We ran HSE06 (relaxed in HSE06) on amorphous indium gallium zinc oxide (In:Ga:Zn = 3:2:1 in atomic ratio) with interstitial hydrogen (electron chemical potential at the CBM, ½H2 as the reservoir) (remark: a learned potential made the glass; the activation energy is too high, to judge by measurements) and found that its standard deviation over samples of the lowest formation energy plus long-range migration barrier (charge +1) is 0.09 eV.

When Mo (Im-3m) (in tension along [221], other stresses relaxed) is calculated with DFT (PBEsol), the true tensile stress (at 1% tensile strain) is 2.88 GPa, the true tensile stress (at 2.5% tensile strain) is 6.86 GPa, the true tensile stress (at 5% tensile strain) is 12.7 GPa, the true tensile stress (at 7.5% tensile strain) is 17.5 GPa, the true tensile stress (at 10% tensile strain) is 21.7 GPa and the true tensile stress (at 12.5% tensile strain) is 24.7 GPa.

We ran DFT (r2SCAN) on a C interstitial (C_i) in alpha-Al2O3 (total magnetization (μB): 1 for q = +3, 0 for q = +2) (remark: the same atoms are lower as another defect; such energies were too low in their lab check) and found that its vertical emission energy if radiative (electron capture at charge +3) is 2.85 eV and its vertical photoionization energy (hole release from charge +3) is 4.30 eV.

We ran DD-PBE0 on self-trapped holes (a peroxide at charge +2) in amorphous In-Zn oxide (In:Zn = 2:1) (on atoms within a few Å of an O site at the top of the valence band, originally bonded to Zn at 1.89 Å, Zn at 1.90 Å, Zn at 1.94 Å, Zn at 2.02 Å) (remark: a learned potential made the glass; not checked against measurements, and a related check on crystals missed; one site in one model) and found that its transition level below conduction band (+2/0) is 1.40 eV and its transition level above valence band (+2/0) is 1.12 eV.